Computed values

1. Sb2Te3 (R-3m), sheet, 3 layers: PBE+D3 energy of cleavage 0.37 J m-2
2. trigonal Ga3InTeSe3 (P3m1), substitutional Br impurity at the Te site, at a (0001) biaxial strain of -0.75% (ordered structure's axes), site fraction 1/4: SevenNet-l3i5+D3(BJ) (machine-learned potential) energy of substitution -0.62 eV
3. SrMg2As2 (P-3m1), In substituting for Mg, under -3% of biaxial strain in the (0001) plane (on the ordered crystal's own axes), 25% In: PBE (remark: doubtful: the moment doesn't fit the electron count, so bands are partly filled on this k-mesh) net spin magnetisation per cell 0.552 μ_B, maximum atom-resolved spin moment 0.095 μ_B
4. orthorhombic manganese phosphide(100) slab (Pnma), 10.3 Å slab: PBEsol density of states N(E) averaged over approximately EF ± 0.2 eV 0.798 states/eV per atom, spin polarization near EF -14.42 %, maximum atom-resolved spin moment 1.992 μ_B
5. monoclinic TeSe11 (C2): PET-OMat-S+D3(BJ) (machine-learned potential) transverse acoustic velocity vT in polycrystalline form 1.658 km/s, Debye temperature from elastic constants 185.8 K
6. triclinic In3AlP2As2 (P1): RPBE (remark: doubtful: it includes the strain energy of another functional's geometry) E_mix (ref. In2PAs and Al2PAs, both Cm) 9.442 meV per atom
7. trigonal GeSi3C3Sn(11-20) slab (P3m1), 6.8 Å slab: PBE electron affinity χ 4.11 eV
8. trigonal Ga3AsSb2 (P3m1), neutral vacant As site, +3% equibiaxial strain in (0001) ∥ cubic {111}, supercell size: 24 atoms: LDA average nearest-neighbor outward relaxation at the defect site -0.145 angstrom, largest host-atom relaxation distance 0.824 angstrom